DFT results

BEEF-vdW on rescaled rev-vdW-DF2 geometries run on H absorbed interstitially below the stepped Mo(321) surface, adsorbate density 10.8 H nm⁻² (6/cell), lowest-energy position of the weakest-bound atom for depths from 2.15 to 4.3 Å, remaining adsorbates on the surface (remark: the same calculation in rev-vdW-DF2 missed its lab check on pure metals) finished: E − E(H on surface) = 1.25 eV
harmonic transition-state theory on RPBE//rev-vdW-DF2 run on surface reaction Hacac(ads) → acac(ads) + H(ads) on Rh(111), Hacac: acetylacetone (enol), acac: acetylacetonate finished: log10 of the backward rate constant in site⁻¹ s⁻¹ at 300 °C and unit coverages = 5.1, log10 of the probability of reaction per surface impingement from the gas at 300 °C = -15.6
LAK + Landauer transport run on P substituting for Sc at the Σ11 (113)[1-10] symmetric tilt grain boundary in L12 Al3Sc, areal solute density 0.9 atoms/nm² (remark: the same calculation in r2SCAN missed its lab check on pure metals' clean boundaries; may not be converged) finished: ΔRA relative to the clean boundary = -0.24 fΩ m², specific resistance = 1.54 fΩ m², average probability of electron reflection = 46.7 %, Landauer G/A = 0.3041 ×10¹⁵ S/m²
scalar-relativistic r²SCAN run on S + Kr system (two neutral atoms in free space), lowest-energy electronic solution found, classical scattering integral over the repulsive part of the pair potential, energy as ECM (remark: not checked against measurements) finished: diffusion cross-section Q⁽¹⁾ at E = 100 eV = 3.96 Å², diffusion cross-section Q⁽¹⁾ at E = 300 eV = 2.32 Å², diffusion cross-section Q⁽¹⁾ at E = 1000 eV = 1.11 Å², diffusion cross-section Q⁽¹⁾ at E = 3000 eV = 0.524 Å²